GW (G0W0 from r²SCAN) run on Zn5SeTe4 (Cm), +2% uniaxial strain along [001] finished: computed bandgap energy = 2.2 eV
HSE06 hybrid DFT run on IrSn₈ (P6̄2m, no. 189) finished: formation energy = 0.0 eV/atom
DFT (PBEsol) run on Fe₂Rh₈Zn₂SnPb₃ (I4/mmm, no. 139), -0.8% uniaxial strain along [001] finished: a-axis lattice constant = 5.963 Å, unit cell dimension c = 13.72 Å, ρ = 12.30 g/cm^3, mean distance to the closest neighbouring atom = 2.699 Å, d_min(Pb–first shell) = 2.726 Å, longest Pb bond length in the first coordination shell = 2.981 Å
rev-vdW-DF2 run on SnClI (Pnma, no. 62), +0.5% uniaxial strain along [010] finished: mean atomic volume = 31 Å^3/atom
r2SCAN meta-GGA run on Ti₂V₂C₃ (R3m, no. 160), +1% biaxial strain in the (0001) plane finished: a-axis lattice constant = 3.040 Å, unit cell dimension c = 28.32 Å, ρ = 5.136 g/cm^3, mean distance to the closest neighbouring atom = 2.059 Å, d_min(Ti–first shell) = 2.072 Å, longest Ti bond length in the first coordination shell = 2.259 Å
DSH run on Ga2SiGeO6 (P31m) finished: computed direct band gap = 6.030 eV
GLLB-SC run on CuCd2GaS4 (I-42m), -1% uniaxial strain along [001] finished: hole effective mass mh* harmonically averaged over directions = 0.846 m₀
PET-MAD-S 1.6 (machine-learned potential) run on HgZnSSe (R3m) finished: G_VRH = 20.45 GPa, VRH-averaged elastic modulus E = 54.84 GPa, single-crystal elastic constant C11 = 85.93 GPa, single-crystal elastic constant C12 = 41.61 GPa, single-crystal elastic constant C13 = 39.68 GPa, single-crystal elastic constant C33 = 104.5 GPa
BLYP run on fcc Ni, -0.75% uniaxial strain along [111] finished: net spin moment = 0.6 μB/atom [experimental value: unstrained Ni (fcc, Fm-3m): saturation moment per atom = 0.6 μB]
DFT (PBEsol) run on CrPd₃ (I4/mmm, no. 139), -2.4% biaxial strain in the (001) plane, other dimensions held finished: computed bandgap energy = 0.0 eV
PET-OMat-S (machine-learned potential) run on Fe₃CoPt₄Ni₄ (Pmm2, no. 25) (remark: without LO-TO splitting) finished: highest phonon wavenumber at q = 0 (without LO–TO splitting) = 250 cm^-1
DFT (PBEsol) run on V₂GaS₄ (Fd3̄m, no. 227) (remark: not the ground state) finished: mean atomic volume = 18 Å^3/atom
r2SCAN meta-GGA run on AgMnTiS4 (Imma) finished: mean atomic volume = 20 Å^3/atom
rSCAN run on Cs₂NaScCl₆ double perovskite (Fm3̄m, no. 225), -2% biaxial strain in the (001) plane finished: computed bandgap energy = 4.4 eV
AK13 run on ZnAc₂O₄ (I4/mmm, no. 139), -1% biaxial strain in the (001) plane finished: hole effective mass mh* harmonically averaged over directions = 0.755 m₀
B3LYP run on LaPtSbO6 (P312), -0.8% biaxial strain in the (10-10) plane finished: computed bandgap energy = 4.5 eV
BEEF-vdW run on MgCd₅S₆ (C222, no. 21) finished: mean atomic volume = 26 Å^3/atom
DFT (PBEsol) run on PdAg2Se (Cmcm), on the lattice of PdAg2S finished: N(E) within ~0.2 eV of EF = 0.173 states/eV per atom
DFT-LDA run on MgCdSe₂ (P6̄m2, no. 187) finished: formation energy = -0.8 eV/atom
BEEF-vdW run on TiV₂SnS₈ (P2/m, no. 10) (remark: doubtful: it relaxed to a cell whose proportions differ from the given one's by over 8%) finished: mean atomic volume = 21 Å^3/atom
AM05 run on Ta2Pd2GeSi (Pmc21) (remark: doubtful: it includes the strain energy of another functional's geometry) finished: formation energy = -0.6 eV/atom
HSE06 hybrid DFT run on SiN₂ (Pa3̄, no. 205), +2.4% uniaxial strain along [001], other dimensions held (remark: doubtful) finished: hole effective mass mh* harmonically averaged over directions = 0.661 m₀
DFT (PBEsol) run on FeCo₃Ni₂ (Amm2, no. 38) finished: N(E) within ~0.2 eV of EF = 1.036 states/eV per atom, degree of spin polarisation around EF = -60.67 %, maximum spin magnetic moment on a single atom = 2.388 μB
DFT (PBEsol) run on Y₅Sn₃N₈ (R3̄m, no. 166) finished: minimum optical phonon frequency ω_min at the Γ point (imaginary modes negative) = -53.76 cm^-1